Calculated properties

At the HSE06 on r2SCAN+rVV10 geometries level, a Pca2_1 HfO2 (010) slab in vacuum (6 cation layers) (polar c axis, 1 O adsorbed as peroxide per 26 Å² cell on each surface) (remark: not checked against measurements; the k-mesh can miss a band edge) shows an IP (average of both sides) of 8.19 eV, an E_ea averaged over the two sides of 2.51 eV and a calculated bandgap (counting any surface states) of 5.68 eV.
According to one-shot HSE06 on r2SCAN+rVV10 orbitals and geometries, a Pca2_1 ZrO2 (011) slab in vacuum (16 cation layers) (c as the polar axis, unpassivated, surface polarity assigned as cleaved) (remark: not checked against measurements; the film left that phase as it relaxed, and what it became depends on the search; the k-mesh can miss a band edge) has an ionization potential E_vac − E_VBM at the positively polarized surface of 6.93 eV, an ionisation energy at the polarisation's negative face of 6.93 eV, a χ (P⁺ surface) of 1.61 eV, an electron affinity χ of the negatively poled surface of 1.61 eV and a calculated bandgap (counting any surface states) of 5.32 eV.